{"compound": "CaO(100)/GaP(100) stack", "method": "r2SCAN+rVV10", "work of separation (WoS) [J/m²]": 0.896, "minimum atom–atom distance between film and substrate [angstrom]": 1.95, "interfacial dipole [eV]": -2.78}